Simulation summary

Formula, Space group, System, lab value, Functional, Remark, Surface energy per unit area [J m⁻²]
cubic strontium difluoride, -, "(110) surface, 10.2 Å thick film", "SrF2 (fluorite, Fm-3m): surface energy 0.26 J/m² (controlled cleavage)", DFT-PBE, doubtful: it includes the strain energy of another functional's geometry, 0.53
PbBi, Fm-3m, "(001) surface, 6.4 Å film", -, PET-OMAD-S (machine-learned potential), -, 0.14
CoCuAl2, P4/mmm, "(110) surface, 4.0 Å thick film", -, DFT (LDA), doubtful: it includes the strain energy of another functional's geometry, 2.19
InVC2, P63mc, "(10-10) surface, 8.9 Å thick film", -, DFT-PBEsol, -, 1.66
wurtzite-derived zinc silicon nitride, -, "(100) surface, 7.9 Å thick film", -, AM05, doubtful: it includes the strain energy of another functional's geometry, 2.17
greenockite (cadmium(II) sulfide), -, "(11-20) surface, 4.2 Å thick film", -, MACE-MPA-0 (machine-learned potential), -, 0.24
trigonal tellurium, P3221, "(10-11) surface, 5.3 Å thick film", -, DFT (LDA), -, 0.45
LiZn, Pm-3m, "(110) surface, 10.7 Å film", -, revPBE, doubtful: it includes the strain energy of another functional's geometry, 0.58
4H-copper, P63/mmc, "(0001) surface, 10.5 Å thick film", Cu (Fm-3m): mean surface energy 1.72 J/m² (solid at melting point), PET-OMat-S (machine-learned potential), -, 1.41
TaGe2, P6222, "(0001) surface, 17.9 Å film", -, SevenNet-l3i5 (machine-learned potential), -, 1.31
Ge5C, Imm2, "(100) surface, 3.8 Å thick film", -, DFT-PBE, -, 0.63
Pd2GeSi, Pmn21, "(100) surface, 5.2 Å thick film", -, DFT-PBEsol, -, 1.39
Pt2GeSi, Pmma, "(100) surface, 7.3 Å thick film", -, PET-OMat-S (machine-learned potential), -, 0.52
TiRuO4, P-421m, "(100) surface, 9.3 Å thick film", -, DFT (LDA), doubtful: it includes the strain energy of another functional's geometry, 1.71
CaCl2 (calcium dichloride), Fm-3m, "(111) surface, 7.6 Å thick film", -, PET-MAD-S 1.6+D3(BJ) (machine-learned potential), -, 0.32
CdHgS2, Pca21, "(100) surface, 10.8 Å thick film", -, DFT-PBE, doubtful: it includes the strain energy of another functional's geometry, 0.23